DFT results

* reaction Ru(hfac)2(CO)2* → Ru(CF3C(O)CC(CF3)O)(hfac)(CO)2* + H* on Ru(0001) precovered with 15.7 Zn per nm², 1.59 nm² cell, hfac: hexafluoroacetylacetonate: harmonic transition-state theory on RPBE//rev-vdW-DF2 (remark: the barrier may be too high, as the path starts above the reactants' lowest state; may be too fast, as any rise to the separated fragments isn't counted) common logarithm of the reaction probability per molecule striking the surface from the gas at 300 °C -46.8
* the reaction Ir(cod)(Cp)* → Ir(cyclo[CCHCHCHCH])(cod)* + H* on Ir(211) precovered with 7.7 O per nm², 1.82 nm² cell, cod: 1,5-cyclooctadiene: harmonic transition-state theory on RPBE//rev-vdW-DF2 (remark: the barrier may be too low, as DFT didn't follow the whole path; any barrier to entering the layer is left out; may be too fast, as any rise to the separated fragments isn't counted) common logarithm of the reaction probability per surface collision from the gas phase at 300 °C, layer blocking not included -12.2
* reaction Mo(CH2CHCH2)Cp(CO)2* → Mo(CH2CHCH)Cp(CO)2* + H* on Mo(110) precovered with 4.6 O per nm², surface cell area 1.75 nm²: harmonic transition-state theory on rev-vdW-DF2 (remark: this method missed its lab check on clean surfaces' barriers; any barrier to entering the layer is left out; may be too fast, as any rise to the separated fragments isn't counted) common logarithm of the reaction probability per surface collision from the gas phase at 300 °C, layer blocking not included 0.0
* surface reaction N2H4(ads) → 2 NH2(ads) on Rh(111) with 1.9 preadsorbed Cp ligands per nm², surface cell area 1.57 nm²: harmonic transition-state theory on RPBE//rev-vdW-DF2 (remark: any barrier to entering the layer is left out) common logarithm of the reaction probability per surface collision from the gas phase at 300 °C, layer blocking not included -5.9
* decomposition of AlCl3* to AlCl2* + Cl* over Al/Ni-terminated NiAl(110) in the presence of coadsorbed CH2CHCH2 (3.2 nm⁻²), surface cell area 0.94 nm²: harmonic transition-state theory on r2SCAN+rVV10//rev-vdW-DF2 (remark: the same calculation in rev-vdW-DF2 missed its lab check on clean surfaces' barriers; the surface itself rearranges; any barrier to entering the layer is left out; may be too fast, as any rise to the separated fragments isn't counted) common logarithm of the reaction probability per surface collision from the gas phase at 300 °C, layer blocking not included 0.0
* step SiH3Cl* → SiH3* + Cl* on Cl-precovered CoSi(100) (Co/Si termination, 8.5 Cl nm⁻²), surface cell area 1.17 nm²: harmonic transition-state theory on optB88-vdW//rev-vdW-DF2 (remark: the same calculation in rev-vdW-DF2 missed its lab check on clean surfaces' barriers; the saddle has no imaginary mode on a rigid slab; the layer rearranges into a higher form than its reference, and a lower one may exist) common logarithm of the reaction probability per surface collision from the gas phase at 300 °C, layer blocking not included -34.1
* bond scission SiCl4* → SiCl3* + Cl* on the δ-Ni2Si(100) slab (b < a < c) terminated in Ni and precovered with 22.9 Ni per nm², surface cell area 1.05 nm²: harmonic transition-state theory on RPBE//rev-vdW-DF2 (remark: the saddle is mainly another motion than the bond's breaking; may be too fast, as any rise to the separated fragments isn't counted; further bonds break past the saddle) common logarithm of the reaction probability per molecule striking the surface from the gas at 300 °C -7.6
* decomposition of surface-bound SiHCl3 to surface-bound SiCl3 and H on Si-terminated MnP-type RhSi(011) (b < a < c) bearing a Cl precoverage of 7.6 per nm², surface cell area 1.58 nm²: harmonic transition-state theory on RPBE//rev-vdW-DF2 (remark: the layer rearranges into a higher form than its reference, and a lower one may exist; may be too fast, as any rise to the separated fragments isn't counted) common logarithm of the reaction probability per surface collision from the gas phase at 300 °C, layer blocking not included -29.4
* the reaction Cu(hfac)(cod)* → Cu(cyclo[CCH2CH2CHCHCH2CH2CH])(hfac)* + H* on Al-terminated θ-CuAl2(001) precovered with 13.7 H per nm², 1.83 nm² cell, cod: 1,5-cyclooctadiene, hfac: hexafluoroacetylacetonate: harmonic transition-state theory on RPBE//rev-vdW-DF2 (remark: the barrier may be too high, as the path starts above the reactants' lowest state; the surface itself rearranges; the layer rearranges into a higher form than its reference, and a lower one may exist; may include a further rebuilding of the surface; a lower path, on which other bonds change too, may exist; any barrier to entering the layer is left out; may be too fast, as any rise to the separated fragments isn't counted) common logarithm of the reaction probability per surface collision from the gas phase at 300 °C, layer blocking not included -29.8
* reaction Ti(N(CH3)2)3(Cp)* → Ti(cyclo[CCHCHCHCH])(N(CH3)2)3* + H* on Si-terminated C54-TiSi2(111) precovered with 17.6 Ti per nm², surface cell area 1.82 nm²: harmonic transition-state theory on r2SCAN+rVV10//rev-vdW-DF2 (remark: the same calculation in rev-vdW-DF2 missed its lab check on clean surfaces' barriers; the program warned about an electronic state; may be too fast, as any rise to the separated fragments isn't counted) common logarithm of the reaction probability per molecule striking the surface from the gas at 300 °C 0.0
* dissociation of adsorbed MoI4 into MoI3* and I* on Si-terminated Mo3Si(110) bearing 7.4 CH3 per nm², surface cell area 1.35 nm²: harmonic transition-state theory on r2SCAN+rVV10//rev-vdW-DF2 (remark: the same calculation in rev-vdW-DF2 missed its lab check on clean surfaces' barriers; the layer has a lower arrangement that the search missed; the layer rearranges into a higher form than its reference, and a lower one may exist; any barrier to entering the layer is left out; only an estimate, as no saddle converged; may be too fast, as any rise to the separated fragments isn't counted) common logarithm of the reaction probability per surface collision from the gas phase at 300 °C, layer blocking not included -4.0